Simulation summary

compound; system; theory; remark; substitution energy (Ni taken from ferromagnetic solid Ni, Si returned to solid Si) [eV]; segregation energy (from the like site 4.6 Å deep, negative if this site is favored) [eV]
Ni substituting for one Si atom in the outermost layer of the Si/Ti-terminated C54-TiSi2(131) surface; axes a < b < c, Ni relaxes off the site; RPBE on rescaled rev-vdW-DF2 geometries; the same calculation in rev-vdW-DF2 missed its lab check on pure metals; 0.70; -0.36